Calculated properties

1. tungsten (W) (Im-3m), adsorbed Cl* on the (110) facet, surface: vicinal (5 4 -1) (no reconstruction), step-edge direction: [1-11], terrace width: 11.6 Å, coverage: 1 Cl per 8.2 Å of step, adsorption site: step, coordination: 2 step-edge W: RPBE on rescaled PBEsol geometries (remark: not checked against measurements) energy relative to its best terrace site -0.71 eV